DFT results

With TASK, we obtain for orthorhombic In4GaAsBi4 in Imm2 (in the In4GaAsSb4 lattice) a D(E) averaged from about 0.2 eV below to about 0.2 eV above EF of 0.024 states/eV per atom.
Calculations on orthorhombic NbMoB2 in Pmc2_1 with r2SCAN yield a D(E) averaged from about 0.2 eV below to about 0.2 eV above EF of 0.406 states/eV per atom.
Calculations on B2 CoFe in Pm-3m with LDA yield a D(E) averaged from about 0.2 eV below to about 0.2 eV above EF of 0.931 states/eV per atom, an average vF of 3.220 10⁵ m/s, a spin polarization P close to the Fermi level of -66.12 % and a largest atomic spin magnetic moment of 2.578 μ_B. Experiment gives it an ordered moment of 2.9 μB (for Fe).
With optB88-vdW, we obtain for cubic Mg2Sc6N in Fm-3m a D(E) averaged from about 0.2 eV below to about 0.2 eV above EF of 1.049 states/eV per atom.
Calculations on TiNbRh4Al2 in Pmm2 (on the lattice of TiNbCo4Al2) with GAM (remark: doubtful: the average over energy may be far from the value at the Fermi level itself, and can even change the other way) yield a D(E) averaged from about 0.2 eV below to about 0.2 eV above EF of 0.637 states/eV per atom.
Calculations on monoclinic AgSbSe in C2/m with LDA yield a D(E) averaged from about 0.2 eV below to about 0.2 eV above EF of 0.206 states/eV per atom.
With OFR2, we obtain for Pd5Pt in P4/mmm a D(E) averaged from about 0.2 eV below to about 0.2 eV above EF of 2.100 states/eV per atom.
With AM05, we obtain for tetragonal Ti2WIn in P4/mmm a D(E) averaged from about 0.2 eV below to about 0.2 eV above EF of 0.653 states/eV per atom and an average vF of 3.420 10⁵ m/s.